compound  symmetry  case  method  remark  work function φ [eV]  lab value
Pd2Si (palladium silicide)  P-62m  (20-21) surface plane, outer planes as cut: Si/Pd/Pd/Pd at depths of 0.0/0.1/0.7/1.4 Å  RPBE//rev-vdW-DF2  not checked against measurements; the surface reconstructs far from this termination  4.47  Pd2Si (P-62m): work function 5.1 eV